[r2SCAN+rVV10//rev-vdW-DF2] reaction RuCp2* → Ru(cyclo[CCHCHCHCH])(Cp)* + H* on Ru(0001) precovered with 7.5 CO per nm², simulation cell of 1.59 nm² in the surface plane (remark: the same calculation in rev-vdW-DF2 missed its lab check on clean surfaces' barriers): activation barrier from the adsorbed reactant = 0.46 eV, energy of the transition state less that on the clean surface, both relative to the gas = -0.20 eV
[rev-vdW-DF2 with spin-orbit coupling] a bilayer of ZrSSe (Se-Zr-S from the bottom) on HfSe2 in AbC AbC stacking, sites lettered from the bottom, anions in capitals, strained to a common lattice (remark: not checked against measurements; rough, as the gap is nearly or fully closed): theoretical band gap = 0.13 eV
[DLPNO-CCSD(T)/CBS//B3LYP-D4 plus ωB97M-V/SMD solvation] Si-C scission of SiF3-CH2NH2 by HF2⁻ in water, modelling a low-k film before or after plasma exposure, microsolvated by 3 extra waters, 1 mol/L etchant, associative route (remark: this method missed its lab check; the change with temperature is unreliable): log10 of the Eyring rate per bond in s⁻¹ (80 °C, 1 mol/L of etchant) = -5.3
[DD-PBE0 on HSE06 geometries] α-aluminum(III) oxide, magnesium replacing aluminum complexed with carbon replacing oxygen (Mg_Al–C_O), charge -1, spin 1, about C1 symmetry, nucleus: O with 3 Al at 1.81 to 1.99 Å and 1 Mg at 2.08 Å, 2.65 Å from the atom with the most spin: isotropic ¹⁷O hyperfine coupling a = -16.6 MHz, axial ¹⁷O hyperfine coupling b (A∥ = a + 2b) = -4.69 MHz, quadrupole coupling eQVzz/h of ¹⁷O = 2.63 MHz, net spin on the atom (in its Voronoi cell) = 0.054 electrons
[r2SCAN ΔSCF on r2SCAN+rVV10 geometries] bare Ir(111) surface, surface Ir atom (bonded to 9 Ir, and to N and Ti of the adsorbate; 0.2 Å above the adsorbate-free surface's top heavy atom) beside the adsorbed product of the step Ti(NMe2)3* → Ti(NMe2)2* + NMe2* (earlier: Ti(NMe2)4 dissociates at its bond to NMe2), at a coverage of 0.98/nm² (remark: its lab check passed, but had no case like this; the product may have lower forms): core-level Ir 4f7/2 binding energy (from the Fermi level, calibrated to one measured line) = 60.73 eV, core-level Ir 4f7/2 binding-energy shift (relative to the substrate's own line) = -0.08 eV, initial-state part of the Ir 4f7/2 shift (relative to the substrate's own line) = -0.19 eV, final-state (screening) part of the Ir 4f7/2 shift (relative to the substrate's own line) = 0.11 eV
[HISS] aluminium nitride, iron replacing aluminum (Fe_Al), overall spin moment 5 μB when the defect charge is 0, 4 μB when it is -1 (remark: such barriers missed their lab check, and real ones can be far lower): classical capture barrier from the configuration-coordinate curves (electron capture at charge 0) = 2.09 eV, Marcus capture barrier (electron capture at charge 0) = 1.79 eV, Marcus capture barrier (hole capture at charge -1) = 2.46 eV
[ωB97X-D3(BJ)] gaseous Cr(CO)5(PF3)⁻, doublet, anion of: pentacarbonyl(trifluorophosphine)chromium: zero-point energy = 1.409 eV
[RPBE on r2SCAN geometries] RuSi (Pm-3m), Sc migration by the vacancy mechanism, on Si's site, paired with a vacancy of Si, rich limits set by the pure elements or spontaneous vacancies, ignoring other compounds (remark: the same calculation in r2SCAN missed its lab check; diffusion in real samples may be far faster): activation energy of diffusion with equilibrium vacancies (Ru-rich) = 3.06 eV, activation energy of diffusion with equilibrium vacancies (Si-rich) = 3.53 eV
[PBEsol on HSE06 geometries] ordered Hf0.5Zr0.5O2 (Pc), rhodium replacing hafnium (Rh_Hf), polar orthorhombic phase, Hf and Zr in alternate (001) planes, charge -2, spin 1/2, about C1 symmetry, nucleus: Zr with 7 O at 1.96 to 2.29 Å, 3.49 Å from the atom with the most spin: net spin on the atom (in its Voronoi cell) = 0.007 electrons
[RPBE ΔSCF on r2SCAN+rVV10 geometries] bare Rh(111), Cl atom (bonded to W, and to 2 Rh of the surface; Cl-W 2.89 Å, Cl-surface Rh 2.43 to 2.45 Å) of intact adsorbed WOCl4, coverage 1.01 per nm² (remark: its lab check passed, but had no case like this; partly dissociated, with a bond stretched by over 18%; at best metastable, as a reacted form is lower): core-level Cl 2p3/2 binding energy (from the Fermi level, calibrated to one measured line) = 198.43 eV
[LC-ωPBE-D3(BJ)/SMD//B3LYP-D4] Si–Ge bond cleavage in Si(OH)3-Ge(GeH3)3 (a cluster model of SiGe) by F⁻ in aqueous solution, microsolvated by 3 extra waters, 1 mol/L etchant, associative route (remark: this method missed its lab check; ωB97M-V's barriers for Ge and SiGe are far above those from measured etch rates): Gibbs energy barrier at 25 °C (largest rise from the reactants or any minimum reached first) = 47.2 kJ/mol, log10 of the Eyring rate per bond in s⁻¹ (25 °C, 1 mol/L of etchant) = 4.5
[PBEsol on r2SCAN+rVV10 geometries] unsupported (111) nanosheet comprising 5 cationic layers of orthorhombic Pca21-ZrO2, c as the polar axis, biaxial strain of -1.5%, no adsorbates (remark: not checked against measurements; it may have no barrier to the lower form; only metastable): vacuum level at the polarization's positive face minus that at its negative face = -1.79 eV